Simulation summary

Within DFT (r2SCAN), a pair made of a Mg-for-Si substitution and a P-for-Si substitution (Mg_Si–P_Si) in low quartz (silica) (C1 geometry, q = -1) is found to have a bond length P-O (the shortest at the defect) of 1.469 Å and a net spin moment of 0 μB.